Calculated properties

rhombohedral AuSbO<sub>2</sub> (space group R-3m); revPBE; mean density of states in a window of roughly ±0.2 eV centred on E<sub>F</sub>: 0.575 states/eV per atom; average Fermi velocity: 3.529 10⁵ m/s
tetragonal TiNiSi<sub>2</sub> (space group P4/mmm), +1.5% biaxial strain parallel to (010); DFT-PBE; mean density of states in a window of roughly ±0.2 eV centred on E<sub>F</sub>: 0.513 states/eV per atom; average Fermi velocity: 4.167 10⁵ m/s
rhombohedral In<sub>3</sub>Ga<sub>2</sub>N<sub>2</sub>As<sub>3</sub> (space group R3m); DFT-PBE; mean density of states in a window of roughly ±0.2 eV centred on E<sub>F</sub>: 0.164 states/eV per atom
LaSbN2Cl2 (space group Pmm2); PBE+D4 (remark: doubtful: the average over energy may be far from the value at the Fermi level itself, and can even change the other way); mean density of states in a window of roughly ±0.2 eV centred on E<sub>F</sub>: 0.295 states/eV per atom
monoclinic SnSi<sub>3</sub>C<sub>2</sub>Ge<sub>2</sub> (space group Pm), at 20 GPa; DFT-PBEsol; mean density of states in a window of roughly ±0.2 eV centred on E<sub>F</sub>: 0.210 states/eV per atom
rhombohedral W<sub>2</sub>Mo<sub>3</sub> (space group R-3m), at 10 GPa; rSCAN; mean density of states in a window of roughly ±0.2 eV centred on E<sub>F</sub>: 0.713 states/eV per atom
MoCu (space group P4/nmm), on the lattice of TiCu; DFT-PBEsol; mean density of states in a window of roughly ±0.2 eV centred on E<sub>F</sub>: 0.684 states/eV per atom; average Fermi velocity: 3.804 10⁵ m/s
Nb (space group Im-3m); DFT (LDA); mean density of states in a window of roughly ±0.2 eV centred on E<sub>F</sub>: 1.472 states/eV per atom; average Fermi velocity: 5.762 10⁵ m/s
Ge2S3Te (space group P3m1); vdW-DF-C09; mean density of states in a window of roughly ±0.2 eV centred on E<sub>F</sub>: 0.361 states/eV per atom
orthorhombic Ti<sub>4</sub>Ga<sub>3</sub>Al (space group Pmmm); RPBE; mean density of states in a window of roughly ±0.2 eV centred on E<sub>F</sub>: 0.806 states/eV per atom
Ru2PtNi (space group P3m1); optB88-vdW (remark: doubtful: the k-mesh, or the interpolation on it, may be too coarse); mean density of states in a window of roughly ±0.2 eV centred on E<sub>F</sub>: 1.336 states/eV per atom
Zr3InN4 (space group Pm-3m); DFT-PBE; mean density of states in a window of roughly ±0.2 eV centred on E<sub>F</sub>: 0.305 states/eV per atom; polycrystalline shear modulus in the Voigt-Reuss-Hill approximation: 105.3 GPa; Young's modulus (Voigt–Reuss–Hill average): 270.6 GPa; single-crystal elastic constant C11: 403.4 GPa; single-crystal elastic constant C12: 113.3 GPa; single-crystal elastic constant C44: 84.74 GPa
Zn5Ga (space group P-6m2), -3% uniaxial strain along [1-100]; PBEsol+D3(BJ) (remark: doubtful: the k-mesh, or the interpolation on it, may be too coarse); mean density of states in a window of roughly ±0.2 eV centred on E<sub>F</sub>: 0.252 states/eV per atom
monoclinic Ti<sub>3</sub>CoSi<sub>4</sub> (space group Pm); DFT-PBEsol; mean density of states in a window of roughly ±0.2 eV centred on E<sub>F</sub>: 0.581 states/eV per atom
Ga2SbBN4 (space group P-6m2); rev-vdW-DF2; mean density of states in a window of roughly ±0.2 eV centred on E<sub>F</sub>: 0.239 states/eV per atom
cubic LaFeS<sub>3</sub> (space group Pm-3m); DFT (LDA); mean density of states in a window of roughly ±0.2 eV centred on E<sub>F</sub>: 0.836 states/eV per atom; spin polarization around the Fermi energy: -72.22 %; maximum atom-resolved spin moment: 2.150 μB
hexagonal Co<sub>4</sub>GeSi (space group P-6m2); DFT-r2SCAN; mean density of states in a window of roughly ±0.2 eV centred on E<sub>F</sub>: 0.818 states/eV per atom
monoclinic SnTi<sub>3</sub>CGe<sub>3</sub> (space group Cm); DFT-r2SCAN; mean density of states in a window of roughly ±0.2 eV centred on E<sub>F</sub>: 0.516 states/eV per atom
W3GeSi5 (space group Cm); DFT-PBE (remark: doubtful); mean density of states in a window of roughly ±0.2 eV centred on E<sub>F</sub>: 0.095 states/eV per atom
tetragonal BiVSi<sub>2</sub>S<sub>2</sub> (space group P4mm), fixed ScVSi<sub>2</sub>S<sub>2</sub> cell; DFT-PBEsol; mean density of states in a window of roughly ±0.2 eV centred on E<sub>F</sub>: 0.525 states/eV per atom
tetragonal Sr<sub>2</sub>CoMnO<sub>5</sub> (space group P4/mmm), ε_[001] = +2.4%, uniaxial; DFT-PBE; mean density of states in a window of roughly ±0.2 eV centred on E<sub>F</sub>: 0.663 states/eV per atom; spin polarization around the Fermi energy: -77.49 %; maximum atom-resolved spin moment: 2.973 μB; strain-induced change in total energy: 4.174 meV atom⁻¹; tension-positive uniaxial stress: 4.418 GPa
monoclinic Ni<sub>3</sub>Ga<sub>4</sub> (space group C2/m), +4.5% shear deformation between [010] and [100]; DFT-PBEsol; mean density of states in a window of roughly ±0.2 eV centred on E<sub>F</sub>: 0.460 states/eV per atom; strain-induced change in total energy: 2.981 meV atom⁻¹; shear stress τ: 1.509 GPa
Sc2ZrAs2Se2 (space group Pmmm), +4.5% biaxial strain in the (010) plane; DFT (LDA); mean density of states in a window of roughly ±0.2 eV centred on E<sub>F</sub>: 0.469 states/eV per atom
tetragonal molybdenum diarsenide (space group I4/mmm); DFT (LDA); mean density of states in a window of roughly ±0.2 eV centred on E<sub>F</sub>: 0.681 states/eV per atom
cubic hafnium nitride (space group Fm-3m), fixed NbN cell; DFT-PBE; mean density of states in a window of roughly ±0.2 eV centred on E<sub>F</sub>: 0.291 states/eV per atom; average Fermi velocity: 11.24 10⁵ m/s
hexagonal HgGeS<sub>2</sub> (space group P-6m2), fixed HgSnS<sub>2</sub> cell; vdW-DF; mean density of states in a window of roughly ±0.2 eV centred on E<sub>F</sub>: 0.189 states/eV per atom
cubic tin (space group Pm-3m); optB88-vdW (remark: doubtful); mean density of states in a window of roughly ±0.2 eV centred on E<sub>F</sub>: 0.644 states/eV per atom; average Fermi velocity: 12.71 10⁵ m/s
MnCuInAl (space group P4mm); DFT-r2SCAN; mean density of states in a window of roughly ±0.2 eV centred on E<sub>F</sub>: 0.378 states/eV per atom; average Fermi velocity: 5.801 10⁵ m/s; spin polarization around the Fermi energy: -36.96 %; maximum atom-resolved spin moment: 3.286 μB
monoclinic Ti<sub>2</sub>MoGeSi<sub>5</sub> (space group Cm), fixed MoW<sub>2</sub>GeSi<sub>5</sub> cell; DFT-PBEsol; mean density of states in a window of roughly ±0.2 eV centred on E<sub>F</sub>: 0.473 states/eV per atom
monoclinic Ag<sub>3</sub>In<sub>3</sub>GaSb (space group Pm); DFT-r2SCAN; mean density of states in a window of roughly ±0.2 eV centred on E<sub>F</sub>: 0.326 states/eV per atom
NbWMo (space group Fmm2); DFT-r2SCAN; mean density of states in a window of roughly ±0.2 eV centred on E<sub>F</sub>: 0.450 states/eV per atom; average Fermi velocity: 8.414 10⁵ m/s
cubic Sr<sub>2</sub>TiLaO<sub>6</sub> (space group Fm-3m); r²SCAN+rVV10; mean density of states in a window of roughly ±0.2 eV centred on E<sub>F</sub>: 0.761 states/eV per atom